K2Te3 (potassium tritelluride) (Pnma, no. 62), F-for-Te substitution, 4c site (0.24, 0.25, 0.79) by r²SCAN+rVV10 with HSE06 band edges => emission linewidth at room temperature for electron capture by the 0 charge state 0.32 eV